Crystal & Symmetry & Case & Functional & Remark & Formation enthalpy [eV] \\
\hline
Mg3Cd3STe5 & P3m1 & neutral Te vacancy (site 3 of 5), 48-atom cell, from the pure elements & r²SCAN+D4 & - & 3.69 \\
Cd4HgS3Te2 & Cm & neutral S vacancy (site 1 of 3), 30-atom cell, from the pure elements & DFT-PBEsol & - & 2.64 \\
Pd4Rh2La2B & P4/mmm & neutral missing Pd atom (13-fold site), 36-atom cell, from the pure elements & hybrid DFT (HSE06) & doubtful: it includes the strain energy of another functional's geometry & 1.72 \\
disodium sulfite & P-3 & neutral interstitial O, 36-atom cell, from the pure elements & SevenNet-l3i5 (machine-learned potential) & - & -2.51 \\
Bi2Pd2Sr & P-1 & neutral missing Pd atom (9-fold site), 30-atom cell, from the pure elements & rev-vdW-DF2 & doubtful: it includes the strain energy of another functional's geometry & 0.47 \\
AlPd5Pt2 & Pbam & neutral missing Pt atom, 32-atom cell, from the pure elements & DFT-PBEsol & - & 1.55 \\
Ni3PtZr2Si4 & P-4m2 & neutral Si-on-Pt antisite, 40-atom cell, from the pure elements & vdW-DF2 & doubtful: it includes the strain energy of another functional's geometry & 1.81 \\
TaRh2 & P63/mmc & neutral Rh vacancy (14-fold site), 36-atom cell, Rh-rich & DFT (r2SCAN) & - & 2.19 \\
Sn3CuSr3 & P-1 & neutral interstitial H atom, 28-atom cell, from the pure elements & PET-OMAD-S (machine-learned potential) & - & -0.13 \\
Ni6TiGe & P4/mmm & neutral missing Ge atom, 32-atom cell, from the pure elements & optB88-vdW & doubtful: it includes the strain energy of another functional's geometry & 2.15 \\
NbVO4 & P-6m2 & neutral Nb-on-vanadium antisite, 24-atom cell, from the pure elements & r²SCAN+D3(BJ) & doubtful: it includes the strain energy of another functional's geometry & -1.35 \\
AgPdY2 & P4/mmm & neutral Pd-on-Y antisite, 32-atom cell, from the pure elements & SevenNet-0 (machine-learned potential) & - & -0.09 \\
Mg3ZrIr4 & Im-3m & neutral Zr vacancy, 32-atom cell, from the pure elements & DFT-PBEsol & - & 5.73 \\
Cd5B3O9Cl & Cm & neutral missing Cd atom (next to 2 Cl and 4 O), 36-atom cell, from the pure elements & MACE-MPA-0+D3(BJ) (machine-learned potential) & - & 3.80 \\
ScRh2NiB & P4/mmm & neutral Rh vacancy, 30-atom cell, from the pure elements & rev-vdW-DF2 & doubtful: it includes the strain energy of another functional's geometry & 1.83 \\
hP16-WB3 & P63/mmc & neutral N interstitial, 48-atom cell, B-rich & AM05 & doubtful: it includes the strain energy of another functional's geometry & 3.61 \\
ZnHgMgS3 & P3m1 & neutral missing Zn atom (site 2 of 2), 48-atom cell, from the pure elements & DFT (r2SCAN) & - & 4.23 \\
Cd5S3Te2 & Cm & neutral Cd-on-Te antisite (site 1 of 2), 30-atom cell, from the pure elements & r²SCAN+SOC & doubtful: it includes the strain energy of another functional's geometry & 2.82 \\
Hf4ZrTiN6 & P3 & neutral N interstitial, 36-atom cell, from the pure elements & DFT (r2SCAN) & - & 2.77 \\
Au3Nb13 & Amm2 & neutral missing Au atom (next to 3 Au and 11 Nb), 32-atom cell, Nb-rich & hybrid DFT (HSE06) & doubtful: it includes the strain energy of another functional's geometry & 2.49 \\
BiCsO2 & C2/c & neutral missing O atom, 32-atom cell, from the pure elements & SOGGA11 & doubtful: it includes the strain energy of another functional's geometry & 2.85 \\
SrBa2Br6 & P31m & neutral interstitial Ba, 27-atom cell, from the pure elements & DFT (r2SCAN) & doubtful & 2.41 \\
Rh14FeV & P4/mmm & neutral Fe-on-Rh antisite (site 2 of 5), 32-atom cell, from the pure elements & PET-OMat-S (machine-learned potential) & - & -0.19 \\
Rh5Mo3 & Amm2 & neutral missing Mo atom (site 3 of 3), 32-atom cell, Mo-rich & MACE-MPA-0 (machine-learned potential) & - & 2.31 \\
HfTi2C3 & I4/mmm & neutral C vacancy (next to 4 Hf and 2 Ti), 30-atom cell, from the pure elements & DFT (r2SCAN) & - & 1.06 \\
PtPd4Cu3 & Pmma & neutral Pd vacancy (site 2 of 2), 32-atom cell, from the pure elements & r²SCAN+SOC & doubtful: it includes the strain energy of another functional's geometry & 1.42 \\
Al2V3HfC2 & P3m1 & neutral missing C atom (next to 3 Hf and 3 V), 32-atom cell, from the pure elements & hybrid DFT (HSE06) & doubtful: it includes the strain energy of another functional's geometry & 2.95 \\
Al5In2As7 & Cm & neutral As-on-In antisite (site 2 of 2), 42-atom cell, from the pure elements & DFT-PBEsol & - & 1.55 \\
ZrSc3O6 & P21/m & neutral missing Sc atom (site 1 of 3), 40-atom cell, from the pure elements & TM & doubtful: it includes the strain energy of another functional's geometry & 3.64 \\
Zr5HfN6 & P-6m2 & neutral missing Zr atom (site 3 of 3), 48-atom cell, from the pure elements & PET-MAD-S 1.6 (machine-learned potential) & - & 4.67 \\
In8N3P2As3 & Pm & neutral N vacancy (site 2 of 3), 32-atom cell, from the pure elements & DFT-PBEsol & - & 0.21 \\
Nb2PdS6 & C2/m & neutral Pd-on-S antisite (site 2 of 3), 27-atom cell, from the pure elements & PET-OMat-S (machine-learned potential) & doubtful: it includes the strain energy of another functional's geometry & 1.54 \\